Simulation summary

According to LAK ΔSCF on r2SCAN geometries, a Ga atom (with a share of the trapped electrons; neighbours O at 1.86, 1.89 and 1.91 Å; nearest metal Ga at 2.71 Å; 1.53 Å from the defect) at an O vacancy (charge 0; the missing O was bonded to 1 In, 2 Ga and 1 Zn; nearest metals Ga at 1.5 Å, Ga at 1.7 Å, Zn at 2.2 Å, In at 2.4 Å and Ga at 3.5 Å) in amorphous InGaZnO4 (remark: not checked against measurements; a learned potential made the glass) has a core-level Ga 2p binding-energy shift (relative to its element's mean in the defect-free film) of -0.55 eV.